First-principles data

With DFT (r2SCAN), we obtain for Na on Ti's site in anatase TiO2 (I41/amd) (remark: the spin is unsure; this charge state isn't settled) an on-site magnetic moment of Na in the +3 charge state, integrated over the PAW sphere of 0.00 μB, an on-site magnetic moment of Na in the +2 charge state, integrated over the PAW sphere of 0.00 μB and an on-site magnetic moment of Na in the 0 charge state, integrated over the PAW sphere of 0.00 μB.

With DFT (r2SCAN), we obtain for Na_B in cubic BP an on-site magnetic moment of Na in the -1 charge state, integrated over the PAW sphere of 0.01 μB.